HfAgZn (P-62m) was studied in r2SCAN, where its average DOS within approximately ±0.2 eV of the Fermi level equals 0.500 states/eV per atom, its Hill-averaged shear modulus G_H equals 42.69 GPa, its aggregate Young's modulus Y (VRH) equals 114.3 GPa, its elastic stiffness c11 equals 196.3 GPa, its elastic stiffness c12 equals 78.82 GPa and its elastic stiffness c13 equals 101.6 GPa. Within HSE06, Ca6Ag16N (#229) is found to have an average DOS within approximately ±0.4 eV of the Fermi level of 0.311 states/eV per atom. A tellurium atom occupying an arsenic lattice site (site 2 of 4) in In6NPAs4 (#6) (1 in every 8 substituted) was studied in LDA (remark: doubtful: it includes the strain energy of another functional's geometry), where its substitutional energy equals 0.12 eV. Within r2SCAN, neutral antisite zirconium on the hafnium sublattice in HfZrInAl (#99) (supercell size: 32 atoms) is found to have an average outward displacement of the defect's nearest neighbors of 0.011 Å and a largest displacement magnitude among host-lattice atoms of 0.018 Å. Within LDA, HfTa2VC3 (#160) is found to have an average DOS within approximately ±0.4 eV of the Fermi level of 0.616 states/eV per atom. Within PET-OMat-S (machine-learned potential), VMo4GeSi2 (101) (#140) (film thickness 6.5 Å) is found to have a surface energy of 2.05 J/m2. Within N12, K6Pt3Ge2C16N18 (#1) (small pair separation) (remark: doubtful: it includes the strain energy of another functional's geometry) is found to have a binding energy E_b of the defect pair (negative for attraction) of 0.022 eV. HfCoSi2 (#63) was studied in PBEsol (remark: without LO-TO splitting), where its highest Γ-point phonon frequency equals 523 cm⁻¹.